DFT results

W2RuAl (Cmmm) was studied in PET-OMAD-S (machine-learned potential), where its lowest optical phonon frequency at Γ (imaginary shown as negative) equals -35.62 cm⁻¹. Within PBEsol, Cs2SnTeO6 (R3) is found to have a lowest optical phonon frequency at Γ (imaginary shown as negative) of 73.92 cm⁻¹, a ⟨ε∞⟩ of 3.366, a zero-frequency electronic refractive index (directional average) of 1.835 and a birefringence (ne − no) of -0.130. Within BLYP, NiSn (P6_3/mmc) (at the lattice parameters of PtSn) is found to have a lowest optical phonon frequency at Γ (imaginary shown as negative) of 66.28 cm⁻¹. WRuIr2 (Ama2) was studied in SevenNet-l3i5 (machine-learned potential), where its lowest optical phonon frequency at Γ (imaginary shown as negative) equals 65.96 cm⁻¹. Within PET-OMAD-S (machine-learned potential), In2AlBAs4 (Amm2) (at the lattice parameters of In2AlBP4) is found to have a lowest optical phonon frequency at Γ (imaginary shown as negative) of -37.41 cm⁻¹. MgMoRuIr (F-43m) was studied in LDA, where its lowest optical phonon frequency at Γ (imaginary shown as negative) equals 138.1 cm⁻¹. NbV3Ni8 (Immm) (+1% biaxial strain in the (001) plane, other dimensions held) was studied in PBEsol, where its lowest optical phonon frequency at Γ (imaginary shown as negative) equals -74.20 cm⁻¹. CaPdGa2Sn (I4mm) was studied in PBEsol, where its lowest optical phonon frequency at Γ (imaginary shown as negative) equals 74.15 cm⁻¹. CsZnGaF6 (P312) was studied in r2SCAN, where its lowest optical phonon frequency at Γ (imaginary shown as negative) equals 57.34 cm⁻¹, its ⟨ε∞⟩ equals 2.023, its zero-frequency electronic refractive index (directional average) equals 1.423 and its birefringence (ne − no) equals -0.020. Hf2TiSe4Te2 (P3m1) was studied in rVV10, where its lowest optical phonon frequency at Γ (imaginary shown as negative) equals 17.83 cm⁻¹. Within PET-OMat-S (machine-learned potential), BaPt2P4 (Immm) is found to have a lowest optical phonon frequency at Γ (imaginary shown as negative) of 63.61 cm⁻¹. Within PET-OMAD-S+D3(BJ) (machine-learned potential), AlB2N2P (I-4m2) is found to have a lowest optical phonon frequency at Γ (imaginary shown as negative) of 289.3 cm⁻¹, a κl,avg (300 K) of 57.95 W/mK, a phonon thermal conductivity perpendicular to the c-axis at 300 K of 63.48 W/mK, a c-axis component of the lattice thermal conductivity tensor at 300 K of 46.89 W/mK and an average lattice thermal conductivity of the isotopically pure crystal at 300 K of 59.34 W/mK. Hf5ZrO6 (P-6) ([1-100], [0001] shear strain component = +3%) was studied in r2SCAN, where its lowest optical phonon frequency at Γ (imaginary shown as negative) equals 129.2 cm⁻¹. Within AM05, HfFeNiSi2 (I-4m2) is found to have a lowest optical phonon frequency at Γ (imaginary shown as negative) of 141.1 cm⁻¹. GeTe (Cmcm) was studied in rVV10, where its lowest optical phonon frequency at Γ (imaginary shown as negative) equals 27.49 cm⁻¹. Within PET-OMat-S (machine-learned potential), HfAuNiZn (F-43m) is found to have a lowest optical phonon frequency at Γ (imaginary shown as negative) of 80.03 cm⁻¹. Within BEEF-vdW, cubic antiperovskite Ca3GeO (uniaxial strain ∥ [001]: +1.5%) is found to have a lowest optical phonon frequency at Γ (imaginary shown as negative) of 81.14 cm⁻¹. Hf4N (Pm-3m) (uniaxial strain ∥ [001]: -0.75%) was studied in HSE03, where its lowest optical phonon frequency at Γ (imaginary shown as negative) equals 90.90 cm⁻¹. AgCu (P4/mmm) was studied in AM05, where its lowest optical phonon frequency at Γ (imaginary shown as negative) equals 151.5 cm⁻¹. Al2NP (P3m1) was studied in MACE-MPA-0 (machine-learned potential), where its lowest optical phonon frequency at Γ (imaginary shown as negative) equals 66.33 cm⁻¹. Within SevenNet-0 (machine-learned potential), TaWTi (Amm2) is found to have a lowest optical phonon frequency at Γ (imaginary shown as negative) of 57.39 cm⁻¹. Within r2SCAN, ordered Mg0.5Zn0.5Te (P-4m2) ((001) plane strained biaxially by -0.75%) is found to have a lowest optical phonon frequency at Γ (imaginary shown as negative) of 44.14 cm⁻¹, a ⟨ε∞⟩ of 6.236, a zero-frequency electronic refractive index (directional average) of 2.497 and a birefringence (ne − no) of -0.037. KSnHI2 (P2_1/m) was studied in rVV10, where its lowest optical phonon frequency at Γ (imaginary shown as negative) equals 19.90 cm⁻¹. Within r2SCAN, AuGaTe2 (I-42d) (at the lattice parameters of AgGaTe2) is found to have a lowest optical phonon frequency at Γ (imaginary shown as negative) of 19.00 cm⁻¹.